Within r²SCAN+rVV10, triclinic C$_{10}$H$_{12}$Br$_2$CuN$_4$O$_2$ in No. 2 is found to have a mean Bader charge (Cu) of 0.96 e, a mean Bader charge (C) of 0.66 e, a mean Bader charge (O) of -1.15 e, a mean Bader charge (N) of -1.30 e, a mean Bader charge (H) of 0.09 e and a mean Bader charge (Br) of -0.57 e.
rhombohedral RuCs$_2$Te$_3$O$_{12}$ in No. 166 was studied in r²SCAN, where its mean Bader charge (Cs) equals 0.91 e, its mean Bader charge (Ru) equals 2.01 e, its mean Bader charge (Te) equals 3.44 e and its mean Bader charge (O) equals -1.18 e.
Within r²SCAN+rVV10, orthorhombic PtSr$_2$As$_3$ in No. 69 is found to have a mean Bader charge (Sr) of 1.44 e, a mean Bader charge (Pt) of -0.97 e and a mean Bader charge (As) of -0.64 e.
Sc3Ru2RhSn3 in P-62m was studied in r²SCAN, where its mean Bader charge (Sc) equals 1.54 e, its mean Bader charge (Ru) equals -1.48 e, its mean Bader charge (Rh) equals -1.21 e and its mean Bader charge (Sn) equals -0.16 e.